Formula & Symmetry & System & Theory & Remark & Result \\
\hline
GaAs & F-43m & interstitial H at the antiphase boundary on (110), after sliding sideways from the ideal structure, charge +1, relative to its lowest site in the bulk & PBEsol on rescaled r2SCAN geometries (VASP) & not checked against measurements & site energy ΔE for 2-fold Ga coordination, 0.0 Å from the central plane of the planar defect -0.638 eV \\
silicon carbide (SiC) & P6_3mc & sulfur substituting for carbon at a double Shockley-type stacking fault on (0001), (6,2) in Zhdanov notation,, 4H, Zhdanov symbol read toward the Si-face, q = 0, referenced to its hexagonal site in bulk & PBEsol on rescaled r2SCAN geometries (VASP) & not checked against measurements; the charge may not stay on the guest; a lower structure may be missing & relative energy of the site with local cubic stacking 0.9 Å from the fault midplane on the cation-face side -1.202 eV; relative energy of the site in a cubic-stacked layer 1.6 Å from the fault centre towards the anion-terminated face -1.205 eV \\